Task: estimate the SevenNet-0 (machine-learned potential) result for PdZn₈ [I4/mmm, tetragonal].
Answer: formation energy -0.2 eV per atom

Task: estimate the HSE06 result for Cu3TaS3Te [R3m].
Answer: calculated maximum bandgap in the neighbourhood of the Fermi energy 2.507 eV and calculated energy separation between the highest filled and lowest empty states 2.507 eV

Q: What does RS-DDH give for a neutral Sb vacancy in K₂LiSb [Cmcm, orthorhombic] (32-atom cell) (remark: doubtful)?
A: The calculated maximum bandgap in the neighbourhood of the Fermi energy is 0.653 eV and the calculated energy separation between the highest filled and lowest empty states is 0.653 eV.

Q: What does vdW-DF-C09 give for WMoSTeSe₂ [Cm, monoclinic]?
A: The hole conductivity effective mass (directional harmonic mean) is 1.337 m_0.

Q: What does PBEsol+DMFT give for a two-dimensional (2D) nanosheet of Co₂AsTe₂ [P6₃/mmc, hexagonal] (1 layer)?
A: The maximum PM-phase persistent d-shell moment is 0.098 Bohr magnetons, the largest instantaneous d-shell magnetic moment is 1.347 Bohr magnetons and the quasiparticle mass renormalisation is 1.270.

Q: What does r2SCAN give for the (101) surface of CdTe [P42/mnm] (11.9 Å film)?
A: The average distance from each atom to its closest neighbor is 2.783 Å, the geometric slab thickness excluding atomic radii is 10.18 Å and the smallest interatomic separation is 2.742 Å.

Q: What does HSE06 give for ScCoPt2 [P4/mmm] (remark: doubtful)?
A: The volume per atom is 15 Å³ per atom.

Task: estimate the r²SCAN+D3(BJ)-ATM result for a Sr-on-Nb substitution in Nb₂C [P-3m1, trigonal] (1 in 18).
Answer: ΔE_sub 4.6 eV